{"formula": "N dangling bond (two Si back-bonds) carrying added F in the interface region of Si3N4 on polar Al0.25Ga0.75N", "case": "3.3 Å into amorphous Si3N4 from interface 1 (metal-polar Al0.25Ga0.75N(0001)/Si3N4)", "xc": "HSE06", "remark": "one site in one model; the passivant doesn't stay bonded at the defect; the defect moves or rebonds away from this site; this method missed its lab check", "isotropic N-14 hyperfine coupling constant of the atom with the largest spin density, charge state -1 [MHz]": 22.0}